Simulation summary

Si2O3(SO4) (space group C2) / r2SCAN meta-GGA / electronic permittivity by r2SCAN 2.31
CsCoO₂ (cesium cobalt oxide) (space group #33), element: Co / PBEsol+U+V / mean U by linear response 7.33 eV / mean V to the ligands by linear response 1.78 eV / d share of the valence-band top by PBEsol+U+V 17 %
PaNiAsN (space group P4/nmm) / r2SCAN meta-GGA / density 10.35 g/cm³ / cohesive energy 6.00 eV/atom / states at Fermi level 0.718 per eV per atom
PbFe₂O₄ (lead iron oxide) (space group #148) / r2SCAN+U / largest atomic moment 3.60 μB / magnetisation 0.00 T / lead of parallel spins over the best other order -316 meV per magnetic atom
RbCrHfF₇ (rubidium chromium hafnium fluoride) (space group #63) / r2SCAN+U (remark: the magnetic order is undecided) / largest atomic moment 3.16 μB / magnetisation 0.00 T / lead of parallel spins over the best other order 0.0 meV per magnetic atom
CaFeGe (calcium iron germanide) (space group #129) / r2SCAN meta-GGA / formation energy -0.41 eV/atom
CoMnF₈ (cobalt manganese fluoride) (space group #2) / r2SCAN+U / largest atomic moment 2.40 μB / magnetisation 0.59 T / lead of parallel spins over the best other order 1 meV per magnetic atom
Li₅Te₂Cl (space group #156) / HSEsol / theoretical band gap 3.25 eV
O3-TiNaO₂, u: 4.0, j: 0.52, bands: r2scan, kelvin: 600 / r2SCAN+DMFT on the frontier bands at 600 K with U = 4 eV and J = 0.52 eV, paramagnetic / paramagnet's gap by DMFT on the frontier bands 0.0 eV
rocksalt CsH / r2SCAN meta-GGA / density 3.42 g/cm³ / energy above competing phases -69 meV/atom / cohesive energy 1.77 eV/atom [experiment: density = 3.42 g/cm³ (cubic, 298 K), cohesive energy = 82 kcal/mol (atomization energy per formula unit)]
Ta4FeGe (space group P4/mcc) / r2SCAN meta-GGA / theoretical band gap 0.00 eV
BaHgC₂O₆ (space group #14) / r2SCAN meta-GGA / volume 15.8 Å³/atom